reaction NiCl2* + SiH3* → NiCl* + SiH3Cl* on Ni/Si-terminated NiSi(010) (axes b < a < c) by rev-vdW-DF2 -> Ni-Cl distance in the transition state (breaking bond) 3.27 Å, Cl-Si distance in the transition state (forming bond) 2.43 Å, magnitude of the transition state's imaginary frequency (rigid slab) 64 cm-1, net Bader charge on the adsorbate in the transition state -1.24 e, zero-point correction to the forward barrier -0.02 eV
low-cristobalite SiO₂(101) carrying 4.9 single (Q³) SiOH groups per 100 Å², reaction O-AlCl(OH)* + H2O → O-Al(OH)2* + HCl (co-reactant's ligand exchange; following O-H* + AlCl3 → O-AlCl2* + HCl and then O-AlCl2* + H2O → O-AlCl(OH)* + HCl; the grafted Al is bonded to one O and one OH of the surface), 1.63 nm² cell by transition-state theory on RPBE//r²SCAN+rVV10 (remark: r2SCAN+rVV10 missed its lab check on barriers; a higher saddle may lie on the way) -> log10 of the rate of crossing the barrier in s⁻¹ (from the gas at 1 Torr, per free site, 200 °C) -3.3, log10 of the rate of crossing the barrier in s⁻¹ (from the gas at 1 Torr, per free site, 300 °C) -2.5, log10 of the rate of crossing the barrier in s⁻¹ (from the gas at 1 Torr, per free site, 400 °C) -1.9, log10 of the rate constant of crossing the barrier in s⁻¹ (from the adsorbed state, 100 °C) 0.3, log10 of the rate constant of crossing the barrier in s⁻¹ (from the adsorbed state, 200 °C) 2.9, log10 of the rate constant of crossing the barrier in s⁻¹ (from the adsorbed state, 300 °C) 4.6
[Cu(C₅H₇O₂)₂(H₂O)₂]/[Cu(C₅H₇O₂)₂]⁻ + 2 H₂O couple in water, ligand, in any protonation state: acetylacetonate by r²SCAN-D4/SMD//B3LYP-D4 with no outer waters and a literature proton hydration energy (remark: the same calculation in ωB97M-V/SMD missed its lab check; the method's mean absolute error on like measurements is 0.26 V) -> standard reduction potential vs SHE -0.68 V
amorphous Ga-Zn oxide (Ga:Zn = 2:1), Ga atom (bonded to 5 O; to 4 O without the defect; 3.13 Å from the defect) at an O vacancy (charge +2; the missing O was bonded to 2 Ga and 1 Zn; nearest metals Ga at 2.3 Å, Zn at 2.3 Å, Ga at 2.4 Å, Ga at 3.1 Å and Ga at 3.4 Å) by LAK on r²SCAN geometries (remark: such values missed their lab check; a learned potential made the glass) -> quadrupole coupling C_Q of ⁷¹Ga -15.6 MHz
Mo₃Si(110) surface reaction SiH₃CH₃* → SiH₂CH₃* + H* (Si-terminated slab, 17.7 at./nm² of preadsorbed Si), 1.35 nm² cell by harmonic transition-state theory on optB88-vdW//rev-vdW-DF2 (remark: the same calculation in rev-vdW-DF2 missed its lab check on clean surfaces' barriers; the search may have missed a lower arrangement of the layer) -> log10 of the forward rate constant in s⁻¹ (200 °C) 3.6, log10 of the forward rate constant in s⁻¹ (300 °C) 4.9, log10 of the forward rate constant in s⁻¹ (400 °C) 5.9, log10 of the reaction probability per collision from the gas (300 °C) -5.8
pair of neutral Hf and Hg atoms in vacuum, lowest electronic state found, relative to the separate atoms by scalar-relativistic PBE0 (remark: not checked against measurements) -> interaction energy (1 Å apart) 314.1 eV
amorphous In-Ga-O with In:Ga = 1:2, O atom (bonded to 2 In and 2 Ga; 3.49 Å from the defect) at interstitial H (charge +1; as a hydroxyl; nearest metals Ga at 2.6 Å, Ga at 2.6 Å, Ga at 2.7 Å, Ga at 3.1 Å and In at 3.3 Å) by LAK on r²SCAN geometries (remark: such values missed their lab check; a learned potential made the glass; includes a lasting rearrangement of the glass) -> quadrupole coupling C_Q of ¹⁷O 3.22 MHz
CW [P-6m2], W-site Ga (Ga_W) by DFT (r2SCAN) (remark: not checked against measurements) -> solution energy (against bulk Ga and bulk W) 4.83 eV